Calculated properties

compound, symmetry, method, cell volume per atom [Å^3/atom]
Fe2AsCl, P4mm, rev-vdW-DF2, 18
ordered In0.5Ga0.5Se, "R3m, rhombohedral", DFT-LDA, 25